{"formula": "isolated Mo atom adsorbed on Cu(111) covered by two pseudomorphic Ru overlayers", "xc": "transition-state theory on PBEsol", "remark": "not checked against measurements; the adatom is partly embedded, or the surface buckles under it; probably depends on the cell's size; the added element's arrangement is assumed; the prefactor is assumed, and may be tenfold off", "rate per path of exchange with a surface atom (25 °C) [s⁻¹]": 4e-12, "rate per path of exchange with a surface atom (100 °C) [s⁻¹]": 3.7e-07, "rate per path of exchange with a surface atom (250 °C) [s⁻¹]": 0.18, "rate per path of exchange with a surface atom (400 °C) [s⁻¹]": 270}